{"formula": "CsRb2Br2Cl", "sg": "I4/mmm", "xc": "r²SCAN+rVV10", "formation energy per atom [eV atom⁻¹]": -2.08}
{"formula": "CsSc2S3", "sg": "P-3m1", "xc": "DFT-LDA", "formation energy per atom [eV atom⁻¹]": -1.93}
{"formula": "Na2Co5O10", "sg": "P-1", "xc": "r²SCAN+U+rVV10", "formation energy per atom [eV atom⁻¹]": -1.22}
{"formula": "ordered Cs4Ta0.5Nb0.5AsS3", "sg": "R3", "xc": "HSE06+D3", "formation energy per atom [eV atom⁻¹]": -1.17}
{"formula": "CdI2-type GeS2", "measured": "GeS2 (phase not stated): formation enthalpy -125.4 kJ/mol (298 K)", "xc": "r²SCAN+D4", "formation energy per atom [eV atom⁻¹]": -0.28}
{"formula": "ZrSn3O8", "sg": "P2/m", "xc": "r2SCAN meta-GGA", "formation energy per atom [eV atom⁻¹]": -2.32}
{"formula": "NaTa3N4", "sg": "P63/mmc", "xc": "r²SCAN+rVV10", "formation energy per atom [eV atom⁻¹]": -1.12}
{"formula": "Al4Cr10O21", "sg": "R3", "xc": "HSE06 hybrid DFT", "formation energy per atom [eV atom⁻¹]": -2.57}